Calculated properties

adlayer of EtCp on Ni/Si-terminated NiSi(010) (axes b < a < c), supercell area of 1.73 nm²
functional: optB88-vdW//rev-vdW-DF2
remark: not checked against measurements; lies above a mixture of thinner and denser layers in rev-vdW-DF2
adlayer formation energy per adsorbate at 4.0/nm², with gaseous CH4 and H2 as reference states: 6.31 eV

atomic C overlayer on the Al-Rh co-terminated (110) face of RhAl, supercell area of 1.01 nm²
functional: RPBE//rev-vdW-DF2
remark: not checked against measurements; the surface itself rearranges; at best metastable in rev-vdW-DF2
adlayer formation energy per adsorbate at 7.9/nm², with gaseous CH4 and H2 as reference states: 3.65 eV
adlayer formation energy per adsorbate at 10.9/nm², with gaseous CH4 and H2 as reference states: 3.86 eV
adlayer formation energy per adsorbate at 11.9/nm², with gaseous CH4 and H2 as reference states: 3.95 eV